DFT results

With r2SCAN, we obtain for a Li dopant on a Zn site in rhombohedral zinc indium gallium oxide ZnInGaO4 [R3m, No. 160] (remark: this charge state isn't settled) a d_NN(Li–O) at q = +2 of 1.89 Å, an off-center displacement of Li (charge state +2) of 0.47 Å, a d_NN(Li–O) at q = 0 of 1.93 Å and an off-center displacement of Li (charge state 0) of 0.22 Å. Calculations on a Li dopant on a Hf site in orthorhombic hafnium oxide HfO2 [Pca21, No. 29] with HSE06 yield a d_NN(Li–O) at q = -3 of 2.00 Å and an off-center displacement of Li (charge state -3) of 0.33 Å. Calculations on a Li dopant on a Zr site in orthorhombic zirconium oxide ZrO2 [Pca21, No. 29] with HSE06 yield a d_NN(Li–O) at q = -3 of 2.02 Å and an off-center displacement of Li (charge state -3) of 0.33 Å.